| Crystal | Space group | Case | Functional | Remark | Result |
|---|---|---|---|---|---|
| InAl₅N₆ | #8 | V(Al) (q = 0) center (site 2 of 5), 24-atom cell | DFT-PBEsol | - | highest spin moment of any atom 0.449 μ_B |
| (311)-oriented PdAl₂ surface | #225 | 5.3 Å film | DFT (r2SCAN) | - | work function 4.5 eV |
| Mg3Se2S | Cmc21 | - | DFT-PBEsol | - | formation energy -1.3 eV/atom |
| wurtzite LiF | #186 | Cl(F) center, 1 in 18 | DFT (r2SCAN) | - | a-axis lattice constant 3.119 Å; unit-cell parameter c 4.848 Å; mean dopant–neighbour distance over the 4 closest atoms 2.246 Å; ΔV/V (per-atom volumes) 4.390 % |
| Y2TaNbO8 | C2 | - | DFT-PBEsol | - | effective mass of electrons 2.94 m_0 |
| CuZnSe2 | R3m | (11-20) surface, 5.9 Å film | DFT-PBE | - | work function 5.6 eV |
| Al₂Ga₂As₃Sb | #25 | - | GFN1-xTB (tight binding) | - | Hill-averaged shear modulus GH 23.85 GPa; polycrystalline Young's modulus (Hill) 63.35 GPa; max. Γ phonon freq. (computed cell) 331.8 cm-1; ΔE_mix vs. Pmm2 Al₄As₃Sb and Pmm2 Ga₄As₃Sb -28.10 meV atom⁻¹; Poisson's ratio from the Hill-averaged bulk and shear moduli 0.328; theoretical Vickers hardness (Hv, empirical model) 3.601 GPa |
| (001)-oriented In surface | #64 | 12.6 Å film | PBE+D3(BJ) | doubtful | D(E) averaged from about 0.2 eV below to about 0.2 eV above EF 0.372 states/eV per atom |